DFT results

r2SCAN+rVV10 predicts that C₁₂H₂₆Cl₂N₆O₁₂Pd in P1̄, no. 2 has an electrons per atom (filled shells, N 2p) of 3.0, a band centre from the valence band top (filled shells, N 2p) of -6.29 eV, an electrons per atom (filled shells, H 1s) of 0.6, a band centre from the valence band top (filled shells, H 1s) of -5.47 eV, an electrons per atom (filled shells, Pd 4d) of 8.8 and a band centre from the valence band top (filled shells, Pd 4d) of -1.35 eV. r2SCAN+rVV10 predicts that ThSc₂Cs₃Te₆ in C2/m, no. 12 has an electrons per atom (filled shells, Cs 5p) of 6.0, a band centre from the Fermi level (filled shells, Cs 5p) of -10.48 eV, an electrons per atom (filled shells, Sc 3d) of 1.7, a band centre from the Fermi level (filled shells, Sc 3d) of -3.08 eV, an electrons per atom (filled shells, Th 6d) of 2.5 and an electrons per atom (filled shells, Th 5f) of 0.6. r2SCAN gives Y₅CS₅ in C2/m, no. 12 an elastic constant (C44) of 38.4 GPa, an elastic constant (C55) of 64.9 GPa, an elastic constant (C66) of 47.3 GPa, an elastic constant (C15) of -17.8 GPa, an elastic constant (C25) of 3.4 GPa and an elastic constant (C35) of 12.3 GPa. r2SCAN+U gives Rb2LiPuCl6 in Fm-3m a volume of 28.9 Å³ per atom. r2SCAN gives Na4Ga3Ge3O12Br in P-43n a bulk over shear modulus of 2.76, a longitudinal sound speed of 4.97 km/s, a transverse sound speed of 2.45 km/s, a mean sound speed of 2.75 km/s, a Debye temperature of 320 K and a minimum lattice thermal conductivity of 0.84 W/(m K). r2SCAN predicts that Zn₉Au₄La in I4/mcm, no. 140 has a mean Bader charge (La) of 1.69 e, a mean Bader charge (Au) of -0.98 e and a mean Bader charge (Zn) of 0.25 e. r2SCAN+U shifted to the HSE06 gap predicts that Na3Cd2UO6 in C2/m has an onset of direct absorption at 1 per μm of 4.65 eV, a computed onset above band gap of 1.69 eV, an onset of direct absorption at 10 per μm of 5.17 eV, a direct absorption at 589 nm of 0.00 per μm and an efficiency of an ideal solar cell 0.5 μm thick by direct absorption of 0.0 %. r2SCAN gives La3RhIr in C2/m an energy of formation of -0.71 eV per atom. r2SCAN gives V₈Ta₃Zr in P3m1, no. 156 (remark: metallic, and in good metals electrons carry most of the heat) a bulk over shear modulus of 5.77, a longitudinal sound speed of 4.99 km/s, a transverse sound speed of 1.87 km/s, a mean sound speed of 2.13 km/s, a Debye temperature of 255 K and a minimum lattice thermal conductivity of 0.79 W/(m K). r2SCAN+rVV10 shifted to the HSE06 gap predicts that Cs₅AsSe₄F₂ in Amm2, no. 38 has a computed onset above band gap of 0.40 eV, an onset of direct absorption at 10 per μm of 3.33 eV, a direct absorption at 589 nm of 0.00 per μm and an efficiency of an ideal solar cell 0.5 μm thick by direct absorption of 7.3 %. r2SCAN gives CuTi₆P₂ in P6̄2m, no. 189 a nearest neighbours (Ti–Cu) of 2.44 Å and a nearest neighbours (Ti–P) of 2.55 Å. r2SCAN+rVV10 predicts that Hf₄CaSe₈ in R3̄m, no. 166 has a volume of 25.4 Å³ per atom. r2SCAN gives SnMgP₂O₇ in P1̄, no. 2 a distance to the next valence band of 0.32 eV. r2SCAN predicts that Ga₆PtHf in R3̄m, no. 166 has a states at Fermi level with spin-orbit coupling of 0.28 per eV per atom. r2SCAN+U+rVV10 gives CuAl2Br8 in C2/m a net moment of 0.00 μB per atom. r2SCAN+rVV10 predicts that SnNi₂Se₃ in R3̄m, no. 166 has a volume of 19.2 Å³ per atom. r2SCAN predicts that CuLaBaS₃ in Pnma, no. 62 has an electrons per atom (filled shells, Ba 5p) of 6.0, a band centre from the valence band top (filled shells, Ba 5p) of -12.44 eV, an electrons per atom (filled shells, La 5d) of 1.8, an electrons per atom (filled shells, La 4f) of 0.2, a band centre from the valence band top (filled shells, La 4f) of -1.54 eV and an electrons per atom (filled shells, Cu 3d) of 9.8. r2SCAN+rVV10 predicts that RbPo in Pbam, no. 55 has a field gradient Vzz (Rb) of 3.39 ×10²¹ V/m², a field gradient's asymmetry (Rb) of 0.86, a quadrupole coupling size (Rb) of 10.9 MHz, a highest NQR line (Rb) of 6.10 MHz, a field gradient Vzz (Po) of 169 ×10²¹ V/m² and a field gradient's asymmetry (Po) of 0.13. r2SCAN+rVV10 predicts that GaTeI7 in Pc has an energy above hull of 4 meV/atom, a cohesive energy of 2.05 eV/atom, a density of 4.47 g/cm³ and a formation energy with spin-orbit coupling of -0.301 eV/atom. r2SCAN+rVV10 gives indium monophosphide (InP) in P4₂/mnm, no. 136 a mean Bader charge (In) of 0.98 e and a mean Bader charge (P) of -0.98 e. r2SCAN gives Cu₂NiCa in R3m, no. 160 an interband ε2 (3 eV) of 7.1 and an interband ε2 (5 eV) of 3.6. HSE06 predicts that Mo₂CuCaBa₂F₁₄ in C2/c, no. 15 has a computed least direct gap of 2.40 eV. r2SCAN + spin-orbit coupling gives Rb2KRhF6 in I4/m a valence split off energy of 0.24 eV, a valence spin splitting of 0.00 meV, a valence spin splitting coefficient α of 0.00 eV Å, a conduction spin splitting of 0.00 meV and a conduction spin splitting coefficient α of 0.00 eV Å. r2SCAN+rVV10 predicts that FrAuBr4 in P21/c has an energy of formation of -0.86 eV per atom.